First-principles data

protolytic cleavage of a ligand from Ga(CH₃)₃ by CH₃CH(CH₃)OH yielding Ga(CH₃CH(CH₃)O)(CH₃)₂ and CH₄ in the gas phase; ωB97M-V//ωB97X-D3(BJ); quantum tunnelling correction factor at 100 °C from the Eckart model for the highest transition state 3.6; quantum tunnelling correction factor at 200 °C from the Eckart model for the highest transition state 2.2; quantum tunnelling correction factor at 300 °C from the Eckart model for the highest transition state 1.7; quantum tunnelling correction factor at 400 °C from the Eckart model for the highest transition state 1.5
amorphous InGaZnO_x (In/Ga/Zn molar ratio 2/1/3), O atom (neighbours Ga at 1.82 Å (which has 4 O), Zn at 1.97 Å (4 O), In at 2.19 Å (5 O)), defect-free, quenched sample 4, 1 eV broadening, energy scale calibrated to ZnO's measured peak; LAK with a full core hole on r2SCAN geometries (remark: such values missed their lab check; a learned potential made the glass); rising-edge energy at 0.25 Mb in the O K-edge absorption spectrum 531.57 eV; E_centroid (O K-edge XAS, 528–548 eV) 538.39 eV; 1st peak energy in O K-XANES (of 4 peaks) 532.8 eV; energy of the 2nd of 4 maxima in the oxygen K-edge X-ray absorption spectrum 537.2 eV; O K-edge XANES peak position (peak 3 of 4) 544.0 eV; O K-edge XAS peak position (4th of 4 peaks) 546.1 eV
wurtzite gallium nitride, Li_Ga–Ge_Ga pair, charge -1, atom: Ge with 4 N at 1.82 to 1.90 Å, part of the defect; PBEsol ΔSCF on r2SCAN geometries (remark: such values missed their lab check); Ge 2p XPS chemical shift vs. Ge on the Ga site (q = +1) -0.95 eV
rhombohedral perovskite lanthanum aluminate, Hᵢ–N_O pair, charge 0, atom: Al with 5 O at 1.88 to 1.93 Å and 1 N at 1.96 Å, 2.0 Å from the defect; PBEsol ΔSCF on r2SCAN geometries (remark: such values missed their lab check, which had only other elements); change in aluminum 2p binding energy from its perfect-crystal value -0.19 eV
Sr-substituted rocksalt CaO (1 Sr_Ca per 16-f.u. cell), stress-free; GGA-PBEsol (remark: not checked against measurements); energy of mixing from 0.937 NaCl-type CaO + 0.063 NaCl-type SrO 16.7 meV per formula unit
diamond(100)-(2×1), with one H on each dimer atom, etch step (*C)2(*CH)CH + H2O(g) → (*C)2(*CH)C(OH) + H2(g) (H2O replacing H), 1.01 nm² cell; HSE06-D3(BJ)//r2SCAN+rVV10 (remark: its k-points omit Γ, so the gap may be too wide); computed Eg of the thin slab before reaction, surface states included 4.62 eV; position of the slab's highest filled level prior to reaction, with the vacuum level set to zero -5.11 eV; LUMO level of the slab before the etch step (E_vac = 0) -0.49 eV; computed transition-state bandgap of the thin slab with surface states 0.97 eV; computed electronic gap of the thin product slab (surface states included, no gas-phase products present) 4.61 eV; highest occupied eigenvalue of the reacted slab, referenced to the vacuum level, with no gas-phase products present -5.19 eV
bare low-quartz SiO₂(0001), reconstructed with surface siloxane bridges, plus 4.9 added HF per nm², recoil ejection of SiF2 from the surface, kick along the outward normal to the group SiF2 as a whole, which has 2 Si-O bonds to the surface and whose Si lies 1.34 Å below the highest atom, 1.44 nm² cell at 0 K; PBEsol on r2SCAN geometries (remark: not checked against measurements); unrelaxed removal energy of neutral SiF₂ (all atoms fixed) 10.41 eV
zincblende Si₀.₅Ge₀.₅, Fᵢ–P_Si pair, an ordered alloy, charge 0, Cs symmetry, local vibrational mode: the 4th highest of 7, in a phonon gap; r²SCAN (remark: its lab check passed, but had no case like this); harmonic vibrational frequency 321 cm⁻¹
p(2×2)-O/Pt(111) (0.25 ML, fcc hollow), Ru atom (in C8H10O2Ru; bonded to 6 C, and to O of the surface) of the adsorbed product of the step Ru(dmbd)(CO)3 → Ru(dmbd)(CO)2* + CO* (dmbd = 2,3-dimethylbutadiene), coverage 0.94 per nm²; r2SCAN ΔSCF on r2SCAN+rVV10 geometries (remark: its lab check passed, but had no case like this; the program warned about the relaxation's electronic state; its calibration, in a metal, may not carry over; the product may have lower forms; less sure for a transition metal in a compound); BE(Ru 3d5/2) relative to the Fermi edge with single-line experimental calibration 280.55 eV
wet-etch step in which H₃PO₄ in water breaks the Y-O bond of the Y₂O₃ cluster model Y(OH)₂(H₂O)-OY(OH)₂(H₂O), 3 further explicit waters, etchant at 1 mol/L, an alternative to the lowest path found, a path on which the metal first binds the new group; PBE0-D3(BJ)/SMD//B3LYP-D4 (remark: this method missed its lab check; the metal has fewer neighbors than in many solids, so may react far more easily than its film; the metal may hold too few waters; ωB97M-V's barriers on metals are below measured ones; forms with a further bridge, which can be much lower, were left out); maximum Gibbs energy rise from the reactants or any minimum to a later transition state at 25 °C 54.8 kJ mol⁻¹
wurtzite aluminum nitride, V_N–Ge_Al pair, charge -1, spin 1/2, about Cs symmetry, nucleus: N with 4 Al at 1.89 to 1.98 Å, 1.98 Å from the atom with the most spin, mean of 2 alike; DD-PBE0 on HSE06 geometries (remark: this charge is never the stable one); a_iso(¹⁴N) 18.0 MHz; dipolar hyperfine coupling T of ¹⁴N (A∥ = A_iso + 2T) 1.29 MHz; CQ(¹⁴N) 0.46 MHz; Voronoi spin population of the atom 0.034 electrons
cubic trimolybdenum silicide (Mo₃Si) in Pm-3n, Au_Si; optB86b-vdW on r2SCAN geometries (remark: not checked against measurements); defect formation energy of dissolved Au, chemical potentials fixed by bulk Au and bulk Si 1.81 eV